FeTa₅ (space group #123), (110) surface, thickness t = 9.0 Å by HISS => E_vac − EF 4.77 eV
Ni₃La₂Si₂ (space group #12), (110) surface, thickness t = 10.4 Å by HISS+SOC => E_vac − EF 3.00 eV
InAu2Sb (space group P4/mmm), (110) surface, 5.6 Å film by MS-B86bl => E_vac − EF 4.25 eV
Sc2Zr3Zn2 (space group R3m), (11-20) surface, 9.5 Å film by r²SCAN => E_vac − EF 3.70 eV
Al₈Ru (space group #139), (100) surface, thickness t = 12.6 Å by LDA => E_vac − EF 3.84 eV
In2Po5, Sn substituting for In in a sheet, 1 in 10 by HSE06 => E_vac − EF 4.30 eV
Hf₅C₄N (space group #12), (100) surface, thickness t = 9.4 Å by HSE06 => E_vac − EF 4.11 eV
TaCrGaC (space group P-3m1), (11-20) surface, 7.5 Å film by GGA-PBEsol => E_vac − EF 4.00 eV
Ni₂PdCo (space group #123), (110) surface, thickness t = 3.6 Å by GGA-PBEsol => E_vac − EF 5.03 eV
Nb₄SbSe₈ (space group #216), (001) surface, thickness t = 10.6 Å by vdW-DF2 => E_vac − EF 5.06 eV
Ag3Sn (space group Imm2), (100) surface, 6.3 Å film by GGA-PBEsol => E_vac − EF 3.99 eV
BiSc₅ (space group #65), (100) surface, thickness t = 6.7 Å by LDA => E_vac − EF 2.72 eV
Al₄PdSi (space group #166), (112̄0) surface, thickness t = 8.5 Å by HSE06 => E_vac − EF 4.45 eV
CuW₄Ta₅ (space group #123), (110) surface, thickness t = 6.8 Å by GGA-PBEsol => E_vac − EF 4.89 eV
Mg2Sc3Ni2 (space group Cmmm), (110) surface, 10.8 Å film by HSE06 (remark: doubtful) => E_vac − EF 3.61 eV
diuranium trinitride (U₂N₃) (space group #164), (0001) surface, thickness t = 17.0 Å by r²SCAN => E_vac − EF 4.08 eV
AuScY₂ (space group #44), (010) surface, thickness t = 5.1 Å by r²SCAN => E_vac − EF 3.28 eV
Al₃Ni₂Pd (space group #123), (110) surface, thickness t = 8.2 Å by GGA-PBEsol => E_vac − EF 4.79 eV
AgPd₅, film with its surfaces parallel to the (010) planes, t ≈ 12 Å, outermost Pd atoms replaced with Ni by HSE06 => E_vac − EF 4.07 eV
Ag4SnSe5 (space group I4/m), (001) surface, 8.2 Å film by LDA => E_vac − EF 5.15 eV
Sc4C2F3, N substituting for C in a sheet, 1 in 8 by GGA-PBEsol => E_vac − EF 3.94 eV
WRh8 (space group I4/mmm), (100) surface, 8.1 Å film by r2SCAN+D3(BJ) => E_vac − EF 4.35 eV
Ba₃Ge₄ (space group #71), (010) surface, thickness t = 12.4 Å by GGA-PBEsol => E_vac − EF 3.26 eV
SrPtAuAl5 (space group Imm2), (100) surface, 6.2 Å film by HSE06 => E_vac − EF 3.99 eV